First-principles data

I1 Mg1 N1 Zn1 [Pnma, No. 62]
functional: HSE06 hybrid DFT
calculated band-gap energy: 3.62 eV

In2 K1 Te4 Tl1 [I422, No. 97]
functional: HSE06 hybrid DFT
calculated band-gap energy: 1.86 eV

Be1 K2 Mg1 P2 [Ibam, No. 72]
functional: r2SCAN+rVV10
calculated band-gap energy: 2.01 eV

Ac3 La2 N4 [P3̄m1, No. 164]
functional: r2SCAN+rVV10
calculated band-gap energy: 0.00 eV